Calculated properties

With TASK, we obtain for an O vacancy near the interface of amorphous SiO2 on amorphous InGaZnO4 (2.2 Å into the amorphous InGaZnO4 from interface 1, at a site bonded to 1 Ga + 1 In + 1 Zn) (remark: one site in one model; a metastable level in HSE06; the glass itself may hold the carrier; a lower structure may be missing; the same calculation in HSE06 missed its lab check) a (+2/+1) charge transition level above the VBM of amorphous InGaZnO4 of 2.26 eV.